First-principles data

1. bare (110)-oriented tantalum surface, B atom (in BCl; bonded to Cl, and to 4 Ta of the surface) of reacted BCl3 (split into BCl (on Ta) and 2 × Cl (on Ta)), coverage 0.81 per nm²: r2SCAN+rVV10 (remark: other products may be lower) bond length B-Cl 1.77 Å, shortest bond length B-Ta (to the surface) 2.23 Å, longest bond length B-Ta (to the surface) 2.72 Å, height above the adsorbate-free surface's top heavy atom 1.5 Å